{"compound": "gaseous [PbEt2]2", "method": "PBE0-D3(BJ)", "shortest Pb-C distance, centre to ligand [Å]": 2.302, "longest Pb-C bond length, centre to ligand [Å]": 2.626, "IAO partial charge of the central Pb atom [e]": 0.52, "Bader charge of the central Pb atom [e]": 0.76, "r(M···M) between the two central atoms [Å]": 3.104}